Calculated properties

crystal  system  theory  remark  ⁷⁵As A-tensor principal value closest to zero [MHz]  principal HFCC A(⁷⁵As), intermediate in magnitude [MHz]  arsenic-75 hyperfine tensor eigenvalue with the largest absolute value [MHz]
zinc blende GaAs  B-on-Ga substitution complexed with a Ga monovacancy, charge -2, spin 1/2, about Cs symmetry, nucleus: As with 1 B at 2.13 Å and 2 Ga at 2.50 Å, with the most spin  HSE  the isotropic part lacks core polarization; in a test radical the isotropic part was over 25% off the all-electron value  101  105  675